Simulation summary

formula  system  functional  remark  result
Ni impurity at the Σ9 (221)[1-10] symmetric tilt grain boundary in body-centered cubic Mo  0.89 nm² per solute atom  RPBE  the same calculation in r2SCAN missed its lab check  ΔE_seg for the most stable segregation site, bulk Mo substitutional reference (negative = attractive) -1.75 eV
Mn at the Mo(110)/TiN(001) coincidence interface  substituting on the most open Mo site, one solute atom per 0.84 nm², matched at 12:10 surface cells, rotated by 26.2°, TiN strained by -1.9% and -4.1%  r2SCAN  not checked against measurements; an idealized interface, with no sites tried inside the TiN  segregation energy relative to a substitutional site in bulk Mo (negative = favorable segregation) -0.28 eV